* hydroxylated m-HfO₂(001) slab with 7.6 bridge-bonded OH per nm² of surface, F atom (bonded to Hf of the surface) of reacted F2 (split into 2 × F (on Hf)), coverage 0.95 × 10¹⁴ cm⁻²: r²SCAN on r²SCAN+rVV10 geometries (remark: other products may be lower) Bader charge of F (ground state) -0.73 e, Bader charge of F (with the core hole, counting its charge) 0.02 e, adsorbate's gain of Bader electrons with the core hole (which overstates the charge transfer) 0.24
* Si(100)-(2×1), with one OH and one H on each dimer, and every OH on the same side of the row, F atom (bonded to Si; one of 2 alike) of intact adsorbed SiF2, coverage 0.85 per nm²: r²SCAN on r²SCAN+rVV10 geometries (remark: the surface is metastable, as it has a lower form; at best metastable, as a reacted form is lower) Bader charge of F (ground state) -0.89 e, Bader charge of F (with the core hole, counting its charge) -0.07 e, adsorbate's gain of Bader electrons with the core hole (which overstates the charge transfer) 0.12, range of the initial-state F 1s shifts over the like atoms (highest less lowest) 0.17 eV